r²SCAN+rVV10 predicts that hexagonal MoSe2Te2W (P-6m2, hexagonal) has a zz component of the Te electric-field-gradient tensor in its principal axis system of -15.2 ×10²¹ V/m², an asymmetry parameter η of the Te EFG tensor of 0.00, a zz component of the Se electric-field-gradient tensor in its principal axis system of -11.1 ×10²¹ V/m² and an asymmetry parameter η of the Se EFG tensor of 0.00.

r²SCAN gives orthorhombic CuIn5IrLa (Imm2, orthorhombic) an occupation n_5d per La atom of 2.0, a lanthanum 5d band centre (filled states only, Fermi level at zero) of -2.34 eV, an occupation n_4f per La atom of 0.2, a lanthanum 4f band centre (filled states only, Fermi level at zero) of -1.43 eV, an occupation n_5d per Ir atom of 8.2 and an iridium 5d band centre (filled states only, Fermi level at zero) of -2.55 eV.

r²SCAN predicts that rhombohedral O12ReTm6 (R-3, rhombohedral) has a modulus of rigidity (G) of 56.2 GPa, an elastic modulus of 152 GPa, a ν of 0.35, a mass per unit volume of 9.52 g/cm3, an inverse volume compressibility of 168 GPa and a universal anisotropy index A^U of 2.2.

r²SCAN+rVV10 gives orthorhombic CaLa2Te3 (Immm, orthorhombic) a wavelength of the reflectance dip of 530 nm and a dip reflectivity R_dip of 11 %.

r²SCAN gives rhombohedral CrGeMn2Se6 (R3, rhombohedral) a resistivity–mean free path product along the worst axis of 56.7 ×10⁻¹⁶ Ω m² and a spin polarisation of the current of 44 %.

r²SCAN predicts that ScCu2As2 (P-3m1) has an occupation n_4p per As atom of 4.2 and an arsenic 4p band centre (filled states only, Fermi level at zero) of -3.26 eV.

r²SCAN+U gives Sr2ScMoO6 (P21/c) a Curie temp. of 20 K, a mean-field ordering temperature of 32 K, a ΘCW of 32 K, a spin wave (SW) bandwidth WSW of 47 meV, a spin-wave stiffness of 49 meV Å² and an exchange stiffness parameter of 0.15 pJ/m.

r²SCAN+U gives Ag2NiF6 (P42/mnm) a net magnetization of 0.00 μ_B/atom.

r²SCAN+rVV10 predicts that tetragonal BaGeNa2Te4 (I-42m, tetragonal) has a VBM-referenced center of mass of the occupied Te 5s partial DOS of -10.55 eV, an occupation n_5p per Te atom of 4.8 and a VBM-referenced center of mass of the occupied Te 5p partial DOS of -1.97 eV.

r²SCAN+rVV10 predicts that trigonal Sb2SnTe3 (P-3m1, trigonal) has a closest Sb–Sb contact distance of 2.90 Å, a nearest-neighbour Sn–Te distance of 2.98 Å and a nearest-neighbour Sb–Te distance of 3.01 Å.

r²SCAN gives rhombohedral Cu9Mg2Sc (R-3m, rhombohedral) an intensity reflection coefficient at 450 nm of 61 %, an intensity reflection coefficient at 550 nm of 67 %, an intensity reflection coefficient at 633 nm of 70 % and an intensity reflection coefficient at 650 nm of 71 %.

r²SCAN predicts that cubic AlCr6Ga (Pm-3, cubic) (remark: metallic, and in good metals electrons carry most of the heat) has a B/G ratio of 1.27, a P-wave velocity VP of 5.60 km/s, a transverse sound velocity of 3.47 km/s, an average sound velocity of 3.83 km/s, a Debye temperature of 468 K and a glass limit of κ_lat of 1.2 W/(m·K).

r²SCAN gives monoclinic Ag4Ga2Y3 (C2/m, monoclinic) a mean Bader basin volume V_Bader of Y of 16.4 Å^3, a mean Bader basin volume V_Bader of Ag of 25.0 Å^3 and a mean Bader basin volume V_Bader of Ga of 22.1 Å^3.

r²SCAN shifted to the HSE06 gap predicts that Ta2FePdSn2 (I-42d) has an ordinary refractive index at 589 nm of 6.81 and a refractive index at 589 nm for light polarized along c of 7.07.

r²SCAN predicts that monoclinic Cu2O4Y (C2/c, monoclinic) has an E_above_hull of 0.0 meV atom⁻¹, a cohesive energy per atom of 5.23 eV per atom and a mass per unit volume of 6.13 g/cm3.

r²SCAN gives cubic ytterbium (Yb) (Im-3m, cubic) a L* value of 83, a CIELAB a* of -2, a colour coordinate b* of -2 and a CIELAB chroma C* of 3.